Computed values

compound, symmetry, method, remark, onset of direct absorption at 1 per μm [eV], calculated onset above band gap [eV], onset of direct absorption at 10 per μm [eV], direct absorption at 589 nm [per μm], efficiency of an ideal solar cell 0.5 μm thick by direct absorption [%]
PtF4, Fdd2, r2SCAN shifted to the HSE06 gap, -, 3.45, 0.02, 3.59, 0.00, 1.4
monoclinic RbEuP4O12, "P2_1/c, monoclinic", r2SCAN shifted to the HSE06 gap, -, 3.73, 0.00, 9.79, 0.00, 0.5
monoclinic FeSeBr7, "Pc, monoclinic", r2SCAN+U+rVV10 shifted to the HSE06 gap, -, 2.76, 0.01, 2.96, 0.00, 7.7
triclinic C8H10F3N3O4, "P1, triclinic", r2SCAN+rVV10 shifted to the HSE06 gap, -, 6.01, 0.31, 6.07, 0.00, 0.0
tetragonal Rb2SeBr4, "I4/mmm, tetragonal", r2SCAN+rVV10 shifted to the HSE06 gap, -, 3.96, 1.13, 3.99, 0.00, 1.8
C3H10BaNO9P3, P-1, r2SCAN+rVV10 shifted to the HSE06 gap, -, 7.75, 0.08, 8.39, 0.00, 0.0
monoclinic Na6AtBr5, "C2/m, monoclinic", r2SCAN shifted to the HSE06 gap with spin–orbit coupling, -, 4.05, 0.09, 5.70, 0.00, 0.0
monoclinic ordered K1.5Li0.5PuO3, "C2/m, monoclinic", r2SCAN shifted to the HSE06 gap, -, 2.96, 0.00, 3.06, 0.00, 5.0
wurtzite GaN, P63mc, r2SCAN shifted to the HSE06 gap, -, 3.22, 0.02, 4.20, 0.00, 2.7
MgMnP2O7, P21/c, r2SCAN+U shifted to the HSE06 gap, -, 6.33, 0.77, 8.01, 0.00, 0.0
K2NdSmS4, P2/m, r2SCAN+rVV10 shifted to the HSE06 gap, 4f levels left out, 3.62, 0.50, 3.73, 0.00, 0.8
monoclinic RbBa2(N3)5, "P2/c, monoclinic", r2SCAN shifted to the HSE06 gap, -, 5.30, 0.20, 5.60, 0.00, 0.0
orthorhombic RbLi6(BO3)2F, "Pnma, orthorhombic", r2SCAN shifted to the HSE06 gap, -, 7.18, 0.96, 8.56, 0.00, 0.0
monoclinic C11H6N2O, "P2_1/c, monoclinic", r2SCAN+rVV10 shifted to the HSE06 gap, -, 3.79, 0.01, 3.82, 0.00, 0.3
monoclinic Cs3Hf2P5S18, "Cc, monoclinic", r2SCAN+rVV10 shifted to the HSE06 gap, -, 3.26, 0.10, 3.82, 0.00, 2.5
monoclinic ordered CeI0.5Cl2.5, "Pm, monoclinic", r2SCAN+U shifted to the HSE06 gap, -, 4.38, 0.15, 5.89, 0.00, 0.0